Simulation summary

Calculations on the gas-phase ion-pair formation e⁻ + ZnCl(OPh) → Zn(OPh)⁺ + Cl⁻ + e⁻ with B2GP-PLYP-D3(BJ)//ωB97X-D3(BJ) (remark: not checked against measurements; a ground state's spin is unsure) yield a thermochemical threshold at 0 K of 8.48 eV. Calculations on dissociative electron capture by gaseous GaH$_{3}$(PH$_{3}$) to give GaH$_{2}$(PH$_{3}$) + H⁻ with CCSD(T)//ωB97X-D3(BJ) (remark: not checked against measurements) yield a thermochemical threshold at 0 K of 2.73 eV. With CCSD(T)//ωB97X-D3(BJ), we obtain for the gas-phase dissociative electron attachment e⁻ + Sn(NEtMe) → Sn + NEtMe⁻ (remark: not checked against measurements; an atom's spin-orbit lowering may be too small) a thermochemical threshold at 0 K of 1.93 eV. Calculations on the reaction LaH$_{2}$(OH)(g) + e⁻ → LaH$_{2}$(g) + OH⁺(g) + 2e⁻ with CCSD(T)//ωB97X-D3(BJ) (remark: not checked against measurements) yield a thermochemical threshold at 0 K of 18.40 eV. With PBE0-D3(BJ)//ωB97X-D3(BJ), we obtain for the gas-phase dissociative ionization e⁻ + ZnEt(NHtBu) → Zn(NHtBu) + C2H5⁺ + 2 e⁻ (remark: not checked against measurements) a thermochemical threshold at 0 K of 11.02 eV. Calculations on the gas-phase ion-pair formation e⁻ + Cu(NMe2) → Cu⁺ + NMe2⁻ + e⁻ with CCSD(T)//ωB97X-D3(BJ) (remark: not checked against measurements) yield a thermochemical threshold at 0 K of 9.33 eV. With r2SCAN-D4//ωB97X-D3(BJ), we obtain for the gas-phase dissociative ionization e⁻ + Zn(OH)(acac) → Zn(acac)⁺ + OH + 2 e⁻ (acac: acetylacetonato) (remark: not checked against measurements) a thermochemical threshold at 0 K of 10.99 eV. Calculations on the electron-impact fragmentation of W(CO)$_{5}$(N$_{2}$) gas into the anion W(CO)$_{5}$⁻ and the cation N$_{2}$⁺ with PBE0-D3(BJ)//ωB97X-D3(BJ) (remark: not checked against measurements) yield a thermochemical threshold at 0 K of 14.55 eV. Calculations on the gas-phase dissociative electron attachment e⁻ + Rh(C5Me5)(C2H4) → Rh(C2H4)⁻ + C5Me5 with PBE0-D3(BJ)//ωB97X-D3(BJ) (remark: not checked against measurements) yield a thermochemical threshold at 0 K of 2.67 eV. With B2GP-PLYP-D3(BJ)//ωB97X-D3(BJ), we obtain for the gas-phase dissociative ionization e⁻ + Et2O → CH3CHOCH2CH3⁺ + H + 2 e⁻ (parent molecule: diethyl ether) (remark: this method's mean absolute error is over its lab check's limit) a thermochemical threshold at 0 K of 10.00 eV. With B2GP-PLYP-D3(BJ)//ωB97X-D3(BJ), we obtain for the gas-phase dissociative electron attachment e⁻ + HfCl2(NEtMe) → HfCl2⁻ + NEtMe (remark: not checked against measurements) a thermochemical threshold at 0 K of 2.84 eV. Calculations on the gas-phase ion-pair dissociation e⁻ + CrOCl$_{2}$ → CrCl$_{2}$⁺ + O⁻ + e⁻ with r2SCAN-D4//ωB97X-D3(BJ) (remark: not checked against measurements) yield a thermochemical threshold at 0 K of 13.09 eV. Calculations on the gas-phase ion-pair formation e⁻ + NiCl2(py) → NiCl2⁻ + pyridine⁺ + e⁻ (py: pyridine) with PBE0-D3(BJ)//ωB97X-D3(BJ) (remark: not checked against measurements) yield a thermochemical threshold at 0 K of 7.51 eV. With r2SCAN-D4//ωB97X-D3(BJ), we obtain for the gas-phase ion-pair dissociation e⁻ + TeBr$_{2}$ → TeBr⁺ + Br⁻ + e⁻ (remark: not checked against measurements) a thermochemical threshold at 0 K of 7.36 eV. Calculations on the gas-phase ion-pair formation e⁻ + SeH(OtBu) → SeH⁻ + OtBu⁺ (rearranged) + e⁻ with CCSD(T)//ωB97X-D3(BJ) (remark: not checked against measurements) yield a thermochemical threshold at 0 K of 6.07 eV. With ωB97M-V//ωB97X-D3(BJ), we obtain for dissociative electron capture by gaseous GaCl$_{2}$(PH$_{3}$) to give GaCl(PH$_{3}$) + Cl⁻ (remark: not checked against measurements) a thermochemical threshold at 0 K of -1.33 eV. Calculations on the gas-phase dissociative ionization e⁻ + ZrCl2(OtBu) → ZrCl(OtBu) + Cl⁺ + 2 e⁻ with ωB97M-V//ωB97X-D3(BJ) (remark: not checked against measurements; a ground state's spin is unsure) yield a thermochemical threshold at 0 K of 18.42 eV. With B2GP-PLYP-D3(BJ)//ωB97X-D3(BJ), we obtain for the gas-phase dissociative ionization e⁻ + TeO2F → TeO2 + F⁺ + 2 e⁻ (remark: not checked against measurements) a thermochemical threshold at 0 K of 19.55 eV. Calculations on the gas-phase EI fragmentation pathway GeHI + e⁻ → GeH + I⁺ + 2e⁻ with r2SCAN-D4//ωB97X-D3(BJ) (remark: not checked against measurements) yield a thermochemical threshold at 0 K of 13.26 eV. With PBE0-D3(BJ)//ωB97X-D3(BJ), we obtain for the gas-phase ion-pair formation e⁻ + Si(CH2Ph)F3 → Si(CH2Ph)F2⁺ (rearranged) + F⁻ + e⁻ (remark: not checked against measurements) a thermochemical threshold at 0 K of 10.29 eV. Calculations on the gas-phase dissociative ionization e⁻ + SiH2(OMe2) → SiH2⁺ + Me2O + 2 e⁻ with ωB97M-V//ωB97X-D3(BJ) (remark: not checked against measurements) yield a thermochemical threshold at 0 K of 9.87 eV. Calculations on the gas-phase EI fragmentation pathway HfCl(OH)$_{2}$ + e⁻ → Hf(OH)$_{2}$ + Cl⁺ + 2e⁻ with ωB97M-V//ωB97X-D3(BJ) (remark: not checked against measurements) yield a thermochemical threshold at 0 K of 18.02 eV. Calculations on the gas-phase ion-pair dissociation e⁻ + GeH$_{3}$Cl → GeH$_{3}$⁺ + Cl⁻ + e⁻ with ωB97M-V//ωB97X-D3(BJ) (remark: not checked against measurements) yield a thermochemical threshold at 0 K of 8.41 eV. Calculations on the gas-phase dissociative ionization e⁻ + AsH2(tBu) → AsH2 + tBu⁺ + 2 e⁻ with r2SCAN-D4//ωB97X-D3(BJ) (remark: not checked against measurements) yield a thermochemical threshold at 0 K of 8.90 eV.